According to PBE0@PBE, rhombohedral PbNb2O6 (lead niobate) in R3 has a calculated band gap of 5.21 eV.